bcc Na, substitutional Cd atom, site fraction 1/32
functional: MS-B86bl
D(E) averaged from about 0.4 eV below to about 0.4 eV above E$_{F}$: 0.480 states/eV per atom